DFT results

compound & symmetry & system & method & result \\
\hline
trigonal TaMoSSe₃ & #156 & - & r2SCAN+rVV10 & formation energy per atom -0.77 eV/atom \\
rhombohedral CsLuCl₂Br₂ & #160 & at 1 GPa & SevenNet-l3i5 (machine-learned potential) & atomic volume 33.2 Å³ per atom \\